Computed values

MoNi2 (space group P6/mmm) / PBEsol (remark: without LO-TO splitting) / highest-frequency Γ mode without LO–TO splitting 319 cm^-1
CuMg5O6 (space group C2/m, #12), substitutional silver impurity at the copper site (AgCu), 1 in 4 / HISS / calculated gap between the highest occupied and lowest unoccupied levels 3.018 eV / maximum local spin moment 0.791 Bohr magnetons
TaW2 (space group I4/mmm, #139), neutral nitrogen interstitial (N_i), 27-atom cell, W-rich / r2SCAN / formation enthalpy -1.24 eV
F2OPb2 (space group P4_2/nmc, #137) / SCAN+rVV10 (remark: doubtful: it includes the strain energy of another functional's geometry) / formation energy per atom -1.99 eV/atom
CoNi2Pd (space group I-4m2, #119), (100) surface, 7.1 Å film / HISS (remark: doubtful) / E_vac − E_F 4.39 eV
NbNi6Ta (space group Cmmm, #65) / r2SCAN / crystal density 10.79 g/cm^3 / average nearest-neighbor distance 2.544 Å / mean Ta–neighbor distance (12 nearest neighbors) 2.573 Å / mean Nb–neighbor distance (12 nearest neighbors) 2.574 Å
lanthanum copper oxytelluride (space group P4/nmm, #129) / LDA / calculated width of the largest electronic gap close to E_F 1.122 eV / calculated gap between the highest occupied and lowest unoccupied levels 1.122 eV; vs measured: band gap 2.31 eV (298 K, bulk sample)
RbCuC2 (space group P42/mmc), Ge substituting for C, 1 in 16 / LDA (remark: doubtful: it includes the strain energy of another functional's geometry) / substitution energy 1.85 eV
AlCo2Ta2 (space group P4/mbm, #127), (100) surface, 10.2 Å film / PBEsol / E_vac − E_F 4.25 eV
Hf3S7TeZr (space group P3m1, #156), substitutional tantalum impurity at the zirconium site (TaZr), 1 in 4 / r2SCAN-L / density of states N(E) averaged over approximately E_F ± 0.4 eV 0.229 states/eV per atom
As4Ca2Ni3Pd (space group P-4m2, #115), neutral nickel vacancy (VNi) (4-fold site), 30-atom cell / PBEsol+DMFT / highest long-lived on-site d-electron moment in the paramagnetic (PM) phase 0.123 Bohr magnetons / maximum instantaneous local moment of a d shell 1.013 Bohr magnetons
Cu2CdGeS3Se (space group Cm), Na substituting for Cd, 1 in 4 / HSE06 / calculated width of the largest electronic gap close to E_F 1.507 eV / calculated gap between the highest occupied and lowest unoccupied levels 0.000 eV
Al3AsGaP3 (space group P3m1, #156), (11-20) surface, 7.8 Å film / TM / EA 3.86 eV
CrO6OsTl (space group P312, #149), neutral thallium self-interstitial (Tl_i), 27-atom cell, from the pure elements / optPBE-vdW / formation enthalpy -0.21 eV
AgAl6Cu (space group Fm-3m, #225), substitutional cobalt impurity at the copper site (CoCu), 1 in 4 / r2SCAN / substitution energy -0.19 eV
BaMoF6 (space group R-3) / r2SCAN / formation energy per atom -3.25 eV/atom
AgO8P2Rh (space group P-1, #2), neutral antisite silver on the phosphorus sublattice (AgP), 36-atom cell / HISS / total magnetization of the cell 2 Bohr magnetons / maximum local spin moment 0.875 Bohr magnetons
mitrofanovite Pt3Te4 (space group R-3m) / r2SCAN+SOC / density of states N(E) averaged over approximately E_F ± 0.4 eV 0.335 states/eV per atom
MoRu2Ni2 (space group I4mm), (110) surface, 7.4 Å film / r2SCAN+rVV10 / density of states N(E) averaged over approximately E_F ± 0.2 eV 1.384 states/eV per atom
BiLiSr (space group Pnma, #62), (100) surface, 8.1 Å film / r2SCAN / EA 3.17 eV
CoCuNi2 (space group I4/mmm, #139), (100) surface, 5.2 Å film / WC (remark: doubtful: it includes the strain energy of another functional's geometry) / surface energy per unit area 2.50 J m⁻²
Ga2Mn6Sn4Y (space group P6/mmm, #191), substitutional cadmium impurity at the tin site (CdSn) (8-fold site), 1 in 12 / SCAN+rVV10 / density of states N(E) averaged over approximately E_F ± 0.4 eV 0.628 states/eV per atom / spin polarization around the Fermi energy -46.23 % / total magnetization of the cell 45.87 Bohr magnetons / maximum local spin moment 2.828 Bohr magnetons
AuPdSc2 (space group P4/mmm, #123) / r2SCAN / cell parameter a 3.337 Å / length of lattice vector c 6.692 Å
Bi2SSb4Te8 (space group Cm, #8), ultrathin sheet, 2 layers / r2SCAN+D3(BJ) / cleavage energy 0.31 J m⁻²